Calculated properties

compound	symmetry	system	functional	result
Sn2Mo13	I4/mmm, #139	-	r2SCAN	formation energy 0.08 eV per atom
AlCdSbSe	R3m, #160	-	r2SCAN	volume 29.0 Å³ per atom
Pd5Y2Si2	P4/mmm, #123	(103) surface plane	r2SCAN	surface energy 1.61 J/m²
AuHg	Pm-3m	-	r2SCAN	volume 19.6 Å³ per atom